Simulation summary

Task: estimate the DFT (PBE) result for CsRbAgInCl6 (space group F-43m) (remark: doubtful: the cell and its end members may not have kept one structure).
Answer: enthalpy of mixing ΔH$_{mix}$ from the Fm$\bar{3}$m end members Cs$_2$AgInCl$_6$ and Rb$_2$AgInCl$_6$ 0.532 meV atom⁻¹